Calculated properties

Q: What does mBEEF give for Ba4La3YTe8 (R-3m)?
A: The mean density of states in a window of roughly ±0.4 eV centred on EF is 0.634 states/eV per atom.

Task: estimate the r2SCAN+rVV10 result for the (101) surface of HfGeO4 (I41/a) (8.8 Å film).
Answer: surface energy σ 2.06 J m⁻²

Task: estimate the PBEsol result for the NiGe4(101) surface (P4/nbm) (5.7-Å-thick slab).
Answer: workfunction 4.51 eV

Task: estimate the r2SCAN+SOC result for the point defect Bi_Ta in anti-CdI2-type tantalum hemicarbide (sublattice concentration 1/18).
Answer: mean density of states in a window of roughly ±0.4 eV centred on EF 0.262 states/eV per atom

Q: What does PBEsol give for the point defect V_Sr⁰ (site 1 of 2) in Sr3ZrFe2O9 (P-3m1) (relative to the pure elements, supercell of 45 atoms) (remark: doubtful)?
A: The E_form is 7.03 eV.

Q: What does r²SCAN give for WMoCr (P4/nmm)?
A: The mean atomic volume is 14.4 Å³/atom.

Task: estimate the r²SCAN result for Au6In2Bi3Sb (Pm).
Answer: formation energy -0.11 eV atom⁻¹

Q: What does PBEsol give for CoRh2S4 (Fd-3m)?
A: The mean atomic volume is 15.4 Å³/atom.

Q: What does HISS give for the Ta4Al2CN(11-20) surface (P-3m1) (7.5-Å-thick slab)?
A: The mean density of states in a window of roughly ±0.2 eV centred on EF is 0.440 states/eV per atom.

Task: estimate the HSE06 result for the Cd4ZnSe5(11-20) surface (R3m) (6.3-Å-thick slab).
Answer: calculated Eg^dir 2.397 eV

Task: estimate the HISS+SOC result for Ba2PN3 (P-1).
Answer: calculated E_gap 3.42 eV

Task: estimate the optB88-vdW result for the point defect Ta_Hf in Mg2Hf2Pt3 (R-3m) (sublattice concentration 1/8).
Answer: mean density of states in a window of roughly ±0.4 eV centred on EF 0.479 states/eV per atom

Q: What does HISS give for the HfPdNiAl(11-20) surface (P-6m2) (6.2-Å-thick slab) (remark: doubtful: it includes the strain energy of another functional's geometry)?
A: The surface energy σ is 2.12 J m⁻².

Task: estimate the PBEsol result for a (11-20)-cut slab of ScCu4P2 (ca. 8 Å thick, in the ordered crystal's own setting).
Answer: mean density of states in a window of roughly ±0.2 eV centred on EF 0.254 states/eV per atom

Q: What does N12 give for the point defect Pd_Au in auricupride (AuCu3) (sublattice concentration 1/8)?
A: The mean density of states in a window of roughly ±0.4 eV centred on EF is 0.261 states/eV per atom.

Task: estimate the HSE06 result for the Ti2VCN2(001) surface (I4/mmm) (12.7-Å-thick slab).
Answer: calculated E_gap 0.00 eV